Computed values

Crystal  Symmetry  Case  Theory  Remark  Dislocation binding energy of the defect with charge +1, positive if attractive [eV]
SiC  P63mc  P on Si's site at the Si core of the basal 90° Shockley partial, 4H polytype, Burgers vector 1/3⟨1-100⟩, line along ⟨11-20⟩, glide plane (0001), core structure: glide set, with the single-period reconstruction, one defect per 12.3 Å of line  HSE06 on r2SCAN geometries  the same calculation in r2SCAN missed its lab check in Si  0.55